| Formula | System | Theory | Mean Born charge of germanium [e] | Mean Born charge of zirconium [e] | Mean Born charge of tin [e] | Mean Born charge of oxygen [e] |
|---|---|---|---|---|---|---|
| ZrO2:(Ge,Sn) in the polar Pca2₁ phase, on 3.12% and 3.12% of cation sites respectively | fully relaxed, single Zr30GeSnO64 SQS | r2SCAN+rVV10 | 4.45 | 5.36 | 4.59 | -2.65 |